Computed values

At the TASK on r2SCAN geometries level, Fd-3m Si_(1−x)Te_x with x = 1.85% (9.2×10²⁰ substitutional Te atoms per cm³) (neutral dopants on a regular lattice, r2SCAN cell of the dopant-free crystal, SOC off) (remark: not checked against measurements) shows a Fermi-surface spectral weight of the unfolded band of 66 %, a proportion of the band's wavefunction weight on Te sites at E = E<sub>F</sub> of 14 % and a projected weight of the undoped band on the atom to be replaced, at the Fermi surface of 1.9 %.